r2SCAN+U run on Ca2VWO6 (C2/m, #12) finished: magnetic moment per atom = 0.00 Bohr magnetons per atom
r2SCAN meta-GGA run on Rh4Pt5 (I4/mmm, #139) finished: magnetic moment per atom = 0.54 Bohr magnetons per atom
r2SCAN meta-GGA run on Ba3Au4In2Ga2 (P-3m1, #164) finished: magnetic moment per atom = 0.00 Bohr magnetons per atom
r2SCAN+U+rVV10 run on CdMnH2F8 (C2/m, #12) finished: magnetic moment per atom = 0.25 Bohr magnetons per atom
r2SCAN+U run on MnSbO4 (Pnc2, #30) finished: magnetic moment per atom = 0.00 Bohr magnetons per atom
r2SCAN meta-GGA run on Co5Zn2AlB2 (P4/mbm, #127) finished: magnetic moment per atom = 0.00 Bohr magnetons per atom
r2SCAN meta-GGA run on Zr5Fe6Al (Immm, #71) finished: magnetic moment per atom = 0.64 Bohr magnetons per atom
r2SCAN+U run on Mg2V(PO4)(P2O7) (P2_1/c, #14) finished: magnetic moment per atom = 0.12 Bohr magnetons per atom
r2SCAN meta-GGA run on KPa2S3 (P6_3/mmc, #194) finished: magnetic moment per atom = 0.16 Bohr magnetons per atom
r2SCAN+U run on LaMnO3 (P4/mbm, #127) finished: magnetic moment per atom = 0.80 Bohr magnetons per atom
r2SCAN meta-GGA run on AgCrTiS4 (I2_12_12_1, #24) finished: magnetic moment per atom = 0.00 Bohr magnetons per atom
r2SCAN meta-GGA run on YMnPt6 (P4/mmm, #123) finished: magnetic moment per atom = 0.59 Bohr magnetons per atom
r2SCAN meta-GGA run on LiAgCuF6 (C2/c) finished: magnetic moment per atom = 0.00 Bohr magnetons per atom
r2SCAN+U run on Sr3Ti2O6 (Immm, #71) finished: magnetic moment per atom = 0.00 Bohr magnetons per atom
r2SCAN+U run on Ag2NiPdF6 (P-1, #2) finished: magnetic moment per atom = 0.20 Bohr magnetons per atom
r2SCAN+U run on SrFe2F6 (C2/m, #12) finished: magnetic moment per atom = 0.00 Bohr magnetons per atom